NiAg2Ir4 in Cm; DFT-r2SCAN; avg. distance from Ir to its 12 NNs 2.733 Å